The As-Be pair (As_{Si}–Be_{Si}) in 4H-SiC (4H structure, charge state -1, at the silicon site coordinated by 4 carbon atoms at 1.89 to 1.90 Å) was studied in r2SCAN, where its atoms-in-molecules (AIM) charge of one carbon atom 1.1 Å from the defect's center equals -2.19 e, its q_Bader(C) averaged over 2 atoms 2.4 Å from the defect center equals -2.75 e, its q_Bader(C) averaged over 2 atoms 2.5 Å from the defect center equals -2.26 e, its atoms-in-molecules (AIM) charge of one silicon atom 2.6 Å from the defect's center equals 2.73 e, its atoms-in-molecules (AIM) charge of one carbon atom 3.2 Å from the defect's center equals -2.75 e and its atoms-in-molecules (AIM) charge of one carbon atom 3.3 Å from the defect's center equals -2.28 e.

A C atom (bonded to H and 2 C; one of 3 alike) of intact adsorbed pyridine on hydroxylated monoclinic HfO2(001), with 7.6 bridging OH per nm² (coverage 0.95 per nm²) was studied in r²SCAN on r²SCAN+rVV10 geometries, where its ground-state q_Bader(C) equals -0.02 e, its Q_Bader of C (final state, incl. core-hole charge) equals -1.24 e, its Bader electron gain ΔN of the adsorbate in response to core ionization (overestimates the transferred charge) equals 0.13 and its initial-state C 1s CLS range over like atoms (max − min) equals 0.36 eV.